Calculated properties

Q: What does PBEsol give for tetragonal strontium tungsten oxide?
A: The elastic modulus C33 is 104.2 GPa, the elastic modulus C44 is 30.97 GPa, the ν_VRH is 0.307, the longitudinal sound speed in the polycrystalline material is 4.218 km/s, the polycrystalline transverse sound velocity is 2.227 km/s and the Θ_D (elastic) is 304.1 K.

Task: estimate the LDA result for CdPbSe₂ [R3̄m].
Answer: elastic modulus C33 93.20 GPa, elastic modulus C44 34.79 GPa, ν_VRH 0.314, longitudinal sound speed in the polycrystalline material 3.603 km/s, polycrystalline transverse sound velocity 1.874 km/s and Θ_D (elastic) 215.2 K

Q: What does PBEsol give for InBP2 [P3m1]?
A: The elastic modulus C33 is 259.3 GPa, the elastic modulus C44 is 40.29 GPa, the ν_VRH is 0.290, the estimated Vickers hardness (empirical correlation) is 6.478 GPa, the longitudinal sound speed in the polycrystalline material is 5.744 km/s and the polycrystalline transverse sound velocity is 3.123 km/s.

Task: estimate the PBEsol result for Al₂Ti₃W₃ [R32].
Answer: elastic modulus C33 277.3 GPa, elastic modulus C44 79.07 GPa, ν_VRH 0.332, longitudinal sound speed in the polycrystalline material 5.234 km/s, polycrystalline transverse sound velocity 2.627 km/s and Θ_D (elastic) 352.1 K